* gas-phase reaction InH2I → InH2 + I: r2SCAN-D4//PBE0-D3(BJ) (remark: not checked against measurements) bond dissociation enthalpy at 298 K 292.6 kJ/mol
* wurtzite aluminum nitride in #186, As_Al defect, defect charge -2, As in a relaxed off-site position, scattering by free carriers excluded, 1e20 defects per cm³, mean over crystal directions: PBEsol (partly with r2SCAN force constants) + T-matrix and Boltzmann transport (remark: the same calculation in r2SCAN missed its lab check on dopants that give free carriers; the defect's scattering is probably a little low; from a small supercell, whose images affect the defect strongly) reduction of the lattice thermal conductivity at 300 K 74 %, added thermal resistivity at 300 K 9.0 m K/kW
* gas-phase reaction SbMe2(NCO) → SbMe2 + NCO: a collision-limit estimate on r2SCAN-D4//PBE0-D3(BJ) (remark: not checked against measurements) log10 of an upper bound on the high-pressure rate constant in s⁻¹ (200 °C) -18.3, log10 of an upper bound on the high-pressure rate constant in s⁻¹ (300 °C) -11.9, log10 of an upper bound on the high-pressure rate constant in s⁻¹ (400 °C) -7.5
* alpha-quartz silica, nearest-neighbor Mg_Si–H_i pair, net magnetization 1 μB (q = +2), 0 μB (q = +1): HSE (remark: it has rearranged away from the named sites; the same atoms are lower as another defect; such barriers missed their lab check, and real ones can be far lower) classical capture barrier from the configuration-coordinate curves (hole capture at charge +1) 0.17 eV
* GaEt3 adsorbed on hydroxylated α-Al2O3(0001), with 15.3 bridging OH per nm², molecularly adsorbed at 0.73 per nm²: r2SCAN+rVV10 net Bader charge on the adsorbate -0.06 e, vacuum level shift on adsorption 0.53 eV
* Ta(NMe2)5 adsorbed on fluorinated monoclinic HfO2(-111), with 18.3 F per nm², coverage 0.76 per nm², intact: HSE06-D3//r2SCAN+rVV10 (remark: not checked against measurements; the surface is metastable, as it has a lower form; a bond of the surface opens) adsorption energy (negative if bound) -2.24 eV
* gas-phase dissociation YCl3(C2H4)⁺ (in loosely held pieces) → YCl2(C2H4) + Cl⁺: ωB97M-V//ωB97X-D3(BJ) (remark: not checked against measurements; DFT may falsely share the charge between the ion's pieces) dissociation energy at 0 K 7.82 eV
* SiHF2* dissociation to SiF2* + H* on the CoSi2(110) surface exposing both Co and Si: rev-vdW-DF2 (remark: this method missed its lab check) activation barrier from the adsorbed reactant 0.11 eV
* amorphous InGaZnO4 with a surface OH concentration of 6.9 per nm², reaction O-Ta(NtBu)(NEt2)2* + H2O → O-Ta(NtBu)(NEt2)(OH)* + HNEt2 (co-reactant's ligand exchange; following O-H* + Ta(NtBu)(NEt2)3 → O-Ta(NtBu)(NEt2)2* + HNEt2; the grafted Ta is bonded to two O of the surface), surface supercell of 1.16 nm²: HSE06-D3(BJ)//r2SCAN+rVV10 (remark: r2SCAN+rVV10 missed its lab check on barriers; a higher saddle may lie on the way; one patch of a glass that a learned potential made; the reference surface relaxed to a lower form) activation barrier (from the adsorbed state) 0.93 eV, transition-state energy (relative to the separated reactants) -0.01 eV, reverse barrier (from the adsorbed products) 0.68 eV
* gas-phase dissociation HfCpH⁻ → HfH + Cp⁻: ωB97M-V//ωB97X-D3(BJ) (remark: not checked against measurements) dissociation energy at 0 K 3.06 eV
* fcc Cu symmetric tilt Σ5 (310)/[001] GB with C solute, 1 solute atom per 0.81 nm²: r²SCAN (remark: only its sign was checked against measurements) Rice-Wang change in the work of separation per solute atom (negative if embrittling) (solute at its most stable site on either fracture surface) 0.02 eV, change in the work of separation per area (solute at its most stable site on either fracture surface) 0.00 J/m²
* O dangling bond on a single Si near the SiO2/Si(001) interface (model 2), 3.8 angstroms inside the SiO2 (amorphous) from interface 2: HSE (remark: one site in one model) net spin moment (charge state 0) 1 μB, length of the O atom's shortest bond, to Si (charge state 0) 1.655 Å, intrinsic atomic orbital (IAO) charge of the O atom (charge state 0) -0.50 e, largest Hirshfeld spin of one atom, on O (charge state 0) 0.86 μB
* bare (110)-oriented tungsten surface, surface W atom (bonded to 10 W, and to C of the adsorbate; level with the adsorbate-free surface's top heavy atom; one of 2 alike) beside the adsorbed product of the step RuCp2 → Ru(C5H5)* + C5H5*, θ = 0.88 nm⁻²: PBEsol ΔSCF on r2SCAN+rVV10 geometries (remark: its lab check passed, but had no case like this; the product may have lower forms) core-level W 4f7/2 binding energy (from the Fermi level, calibrated to one measured line) 31.12 eV, core-level W 4f7/2 binding-energy shift (relative to the substrate's own line) -0.27 eV
* gas-phase reaction GaClI2⁻ → GaClI⁻ + I: ωB97M-V//ωB97X-D3(BJ) (remark: not checked against measurements) dissociation energy at 0 K 1.66 eV
* diamond cubic Si in Fd-3m, interstitial Hf, in the lowest form on its migration path: GGA-PBEsol (remark: the same calculation in r2SCAN missed its lab check) isotropic principal value of the elastic dipole (positive if it expands the crystal) (charge +1, Fermi level at the valence band top) 7.1 eV
* gaseous tert-butanethiol (tBuSH), C atom (bonded to 3 C and S), isolated-molecule calculation: RPBE ΔSCF on r2SCAN+rVV10 geometries core-level C 1s binding energy (from the vacuum level, calibrated to one measured line) 291.45 eV, core-level C 1s binding-energy shift (relative to C bonded to 4 H in gaseous CH4) 0.61 eV